La2InAl (Fm-3m, cubic); GGA-PBEsol (remark: without LO-TO splitting); highest phonon wavenumber at q = 0 (without LO–TO splitting) 197 cm^-1
RbK2LaBr6 (R3, rhombohedral), under biaxial strain of +0.5% in the (0001) plane; GGA-PBEsol; ε(0) 5.7
Pt3SeS3Te2 (P3m1, trigonal), under biaxial strain of +2.4% in the (0001) plane; rVV10; electronic density of states near the Fermi level (within about 0.2 eV) 0.434 states/eV per atom; strain energy per atom 11.73 meV atom⁻¹; average in-plane normal stress (+ tensile, − compressive) 3.591 GPa
AlRh6Si4 (P-6m2, hexagonal); HSE; theoretical energy band gap 0.00 eV
Mg3Zn3S2Se2Te2 (P1, triclinic); r2SCAN+D4 (remark: doubtful); directionally averaged hole effective mass (harmonic mean) 0.594 m0
InGa3Al4Sb8 (R3m, rhombohedral); DFT-LDA (remark: doubtful: the gap is so narrow that the bands may be inverted); electron band mass 0.04 m0
ZrSn3S7Se (P3m1, trigonal); rVV10; c13 14.95 GPa; c33 35.05 GPa; c44 9.53 GPa; VRH Poisson's ratio 0.259
CaInSeS (R3m, rhombohedral); r2SCAN+SOC; electronic density of states near the Fermi level (within about 0.2 eV) 0.720 states/eV per atom; mean Fermi speed 2.277 10⁵ m/s
Ca4H6BrCl (C2/m), -0.75% biaxial strain in the (010) plane; r²SCAN; unit-cell edge length a 14.90 angstrom; b 3.882 angstrom; lattice parameter c 6.657 angstrom; density 2.716 g cm⁻³; average distance from each atom to its closest neighbor 2.397 angstrom; shortest Ca nearest-neighbour distance 2.216 angstrom
K2Na2SnO4 (C2/m, monoclinic); DFT-LDA; theoretical minimum direct energy gap 1.191 eV
Na2YKI5Br (P1, triclinic), in the Na2YAgI5Br lattice; PET-OMat-S (machine-learned potential) (remark: without LO-TO splitting); highest phonon wavenumber at q = 0 (without LO–TO splitting) 180 cm^-1
ReAlSn (I4mm); r²SCAN; density 11.22 g cm⁻³; average distance from each atom to its closest neighbor 2.713 angstrom; unit-cell edge length a 3.374 angstrom; lattice parameter c 8.633 angstrom; mean distance d_avg of the 10 nearest atoms from the Sn site 2.825 angstrom
Mg2V3O8 (P6_3mc, hexagonal), in the Mg2Mo3O8 lattice; GGA-PBEsol; magnetic moment 0.23 Bohr magnetons per atom
AuSn2 (C2/c, monoclinic); r²SCAN; electronic density of states near the Fermi level (within about 0.2 eV) 0.404 states/eV per atom
TiVInC (P6_3mc, hexagonal); TM; electronic density of states near the Fermi level (within about 0.2 eV) 0.587 states/eV per atom
Zr2PdSb3 (P-4m2, tetragonal); SCAN; E_form -0.67 eV atom⁻¹
PbAs2Te4 (R-3m, rhombohedral); HSE; theoretical energy band gap 0.77 eV
Ta4Pt (C2/m, monoclinic); optB88-vdW (remark: doubtful: it includes the strain energy of another functional's geometry); E_form -0.20 eV atom⁻¹
Sr3Ga2Se6 (I4/mmm, tetragonal); GGA-PBEsol (remark: without LO-TO splitting); highest phonon wavenumber at q = 0 (without LO–TO splitting) 282 cm^-1
SrIrNi (Imma, orthorhombic); HISS; theoretical energy band gap 0.00 eV
AsGa3N4 (R3m); r2SCAN+D3(BJ)-ATM; E_form -0.15 eV atom⁻¹
BaHgAsH (P4/nmm); r²SCAN; minimum optical phonon frequency ω_min at the Γ point (imaginary modes negative) -27.95 cm^-1
WTi5 (R32, rhombohedral); r²SCAN; E_form 0.09 eV atom⁻¹
B6NP5 (Pmm2); GGA-PBEsol; volume 10.6 Å³/atom
La4Al4SeS (C2/m, monoclinic); r²SCAN; unit-cell edge length a 16.14 angstrom; b 4.372 angstrom; lattice parameter c 7.568 angstrom; density 4.875 g cm⁻³; average distance from each atom to its closest neighbor 2.843 angstrom; angle between the a and c axes of the conventional cell 98.97 degrees
Ta2NbTiN4 (Pmm2, orthorhombic); r²SCAN; E_form -1.39 eV atom⁻¹
MgCd2WO6 (R3, rhombohedral); DFT-LDA; theoretical energy band gap 2.41 eV
Au2CuSn (Pm, monoclinic); HSEsol; theoretical energy band gap 0.00 eV
AuSbS3 (Cmc2_1, orthorhombic); r2SCAN+D3(BJ); directionally averaged hole effective mass (harmonic mean) 1.522 m0
Au2Sn (I4/mmm, tetragonal); r²SCAN; minimum optical phonon frequency ω_min at the Γ point (imaginary modes negative) 54.52 cm^-1
Bi2OSe2 (Cmc2_1, orthorhombic); DFT-LDA (remark: doubtful: it includes the strain energy of another functional's geometry); E_form -0.68 eV atom⁻¹
Nb4SiC2P (P-6m2, hexagonal); GGA-PBEsol; E_form -0.77 eV atom⁻¹